First-principles data

formula  space group  system  method  remark  result  observed
B2 PdAl  Pm$\bar{3}$m  -  RPBE  -  lattice parameter a 3.0981 Å  a = 3.036 Å (β)
tetragonal P4mm BaTiO$_{3}$(001) slab between two VN(001) contacts held at the same potential  -  17 cation planes thick, ending in BaO, rock-salt VN strained to fit the film, abrupt single-domain model  RPBE on r²SCAN+rVV10 geometries  the same calculation in HSE06 missed its lab check; carriers spilled into the film in r2SCAN+rVV10, so barriers and fields reflect a pinned band edge, not the interface  Schottky barrier for electrons Φ$_{Bn}$ (P away from the contact) -0.42 eV; electron Schottky barrier height with polarization pointing toward the interface 0.05 eV; hole SBH at the interface on the tail side of the polarization vector 2.34 eV; p-type SBH (polarization into the interface) 1.87 eV  -